DFT results

r2SCAN+rVV10 gives La4SnTe2Se in #10 a Fermi-level density of states g(EF) in the presence of SOC of 0.45 per eV per atom.

r2SCAN+rVV10 predicts that CaIn4SnSe8 in #160 has a Fermi-level density of states g(EF) in the presence of SOC of 0.27 per eV per atom.

r²SCAN gives BaRhSn in #129 a Fermi-level density of states g(EF) in the presence of SOC of 0.85 per eV per atom.

r²SCAN gives Ni3Sn4 in C2/m a Fermi-level density of states g(EF) in the presence of SOC of 0.40 per eV per atom.

r²SCAN predicts that Y2PtSi3 in P6/mmm has a Fermi-level density of states g(EF) in the presence of SOC of 0.36 per eV per atom and an atomization energy per atom with SOC of 5.63 eV/atom.

r2SCAN+rVV10 gives KLiLaTe4 in P4/nmm a Fermi-level density of states g(EF) in the presence of SOC of 0.27 per eV per atom.

r2SCAN+rVV10 gives Nb2PTe2 in #166 a Fermi-level density of states g(EF) in the presence of SOC of 0.43 per eV per atom.

r²SCAN predicts that Zr2Ru5B2Sb in P4/mbm has a Fermi-level density of states g(EF) in the presence of SOC of 0.31 per eV per atom.

r²SCAN predicts that Pd12AlSb3 in #123 has a Fermi-level density of states g(EF) in the presence of SOC of 0.47 per eV per atom.

r²SCAN predicts that Sr2Cu3SnGe4 in P-4m2 has a Fermi-level density of states g(EF) in the presence of SOC of 0.35 per eV per atom.

r²SCAN predicts that W3Si4 in I4/mmm has a Fermi-level density of states g(EF) in the presence of SOC of 0.15 per eV per atom and an atomization energy per atom with SOC of 6.16 eV/atom.

r²SCAN gives Mg2Pt3As in R-3m a Fermi-level density of states g(EF) in the presence of SOC of 0.36 per eV per atom.

r²SCAN gives CuSn in #62 a Fermi-level density of states g(EF) in the presence of SOC of 0.30 per eV per atom.

r²SCAN predicts that YMgPt4Al2 in R-3m has a Fermi-level density of states g(EF) in the presence of SOC of 0.47 per eV per atom and an atomization energy per atom with SOC of 5.25 eV/atom.

r2SCAN+rVV10 gives Rb3SnBiSb2 in #8 a Fermi-level density of states g(EF) in the presence of SOC of 0.03 per eV per atom.

r2SCAN+rVV10 gives KAmSe4 in #125 a Fermi-level density of states g(EF) in the presence of SOC of 0.58 per eV per atom.

r²SCAN gives ordered Sr0.25Ca0.75Pt in #123 a Fermi-level density of states g(EF) in the presence of SOC of 0.24 per eV per atom.

r²SCAN gives Mg2Au3Zn2 in #65 a Fermi-level density of states g(EF) in the presence of SOC of 0.25 per eV per atom.

r²SCAN predicts that Cu2Au8Al in #12 has a Fermi-level density of states g(EF) in the presence of SOC of 0.28 per eV per atom.

r2SCAN+rVV10 gives Ca2SbS in #166 a Fermi-level density of states g(EF) in the presence of SOC of 0.37 per eV per atom.

r²SCAN gives Sc2TiPt2In3 in #38 a Fermi-level density of states g(EF) in the presence of SOC of 0.44 per eV per atom.

r²SCAN gives Mg4SnBiN in #63 a Fermi-level density of states g(EF) in the presence of SOC of 0.35 per eV per atom.

r²SCAN gives Pt6Ga8Si in R-3 a Fermi-level density of states g(EF) in the presence of SOC of 0.19 per eV per atom.

r²SCAN predicts that V6AlSb in #38 has a Fermi-level density of states g(EF) in the presence of SOC of 0.51 per eV per atom.

r²SCAN gives Hf2AuZn6 in #164 a Fermi-level density of states g(EF) in the presence of SOC of 0.55 per eV per atom.

r²SCAN predicts that Mg3Pt3CuZn2 in #189 has a Fermi-level density of states g(EF) in the presence of SOC of 0.27 per eV per atom and an atomization energy per atom with SOC of 3.61 eV/atom.

r²SCAN predicts that BaCa2LaAu4 in #166 has a Fermi-level density of states g(EF) in the presence of SOC of 0.63 per eV per atom.

r²SCAN gives Mn2Co4GaSn in #166 a Fermi-level density of states g(EF) in the presence of SOC of 0.54 per eV per atom.

r²SCAN predicts that Hf2ZrB6 in P6/mmm has a Fermi-level density of states g(EF) in the presence of SOC of 0.08 per eV per atom and an atomization energy per atom with SOC of 7.15 eV/atom.

r2SCAN+rVV10 gives La4IrTeS2 in #10 a Fermi-level density of states g(EF) in the presence of SOC of 0.62 per eV per atom.

r²SCAN predicts that BaOsH9 in P63/mmc has a Fermi-level density of states g(EF) in the presence of SOC of 0.10 per eV per atom.

r²SCAN gives Y4SnSeS2 in #10 a Fermi-level density of states g(EF) in the presence of SOC of 0.34 per eV per atom.